compound & symmetry & functional & static ε$_{r}$ & experiment \\
\hline
ZnNiC$_{4}$N$_{4}$ & P4$_{2}$/mmc, #131 & r2SCAN & 2.1 & - \\
MoO$_{3}$ & Pmc2$_{1}$, #26 & r²SCAN+rVV10 & 77.8 & MoO3 (phase not stated): static permittivity = 12 (77 K, at 10 kHz) \\
Tl3InCl4 & Pmmn & r²SCAN+rVV10 & 30.8 & - \\
α-PbO2-type MgH$_{2}$ & - & r2SCAN & 9.9 & - \\
PtY$_{2}$Se$_{2}$ & R$\bar{3}$m, #166 & r²SCAN+rVV10 & 16.6 & - \\
BaS$_{3}$ & P$\bar{4}$2$_{1}$m, #113 & r²SCAN+rVV10 & 11.1 & - \\
HgSiO$_{2}$ & Fd$\bar{3}$m, #227 & r2SCAN & 10.5 & - \\
TaCu$_{3}$Te$_{4}$ & P$\bar{4}$3m, #215 & r2SCAN & 8.8 & - \\